crystal  system  method  remark  B magnetic moment [μ_B]  magnetic moment on the nearest neighbors of B [μ_B]
4H-SiC (P63mc) with B on 1.56% of the C sites (7.6×10²⁰ cm⁻³)  periodic array of neutral dopants, site beside 4 Si (quasi-cubic), at the undoped r2SCAN lattice, site symmetry 3m, no spin-orbit coupling  r²SCAN  not checked against measurements; another form is close in energy, and other methods may prefer it; its carriers are neither clearly free nor bound  0.03  0.01